Calculated properties

Crystal & Symmetry & System & Method & Strain energy per atom [meV/atom] & Mean in-plane stress (negative in compression) [GPa] \\
\hline
InBNSb & P3m1 & -1.2% biaxial strain in the (0001) plane & PET-MAD-S 1.6 (machine-learned potential) & 3.652 & -2.864 \\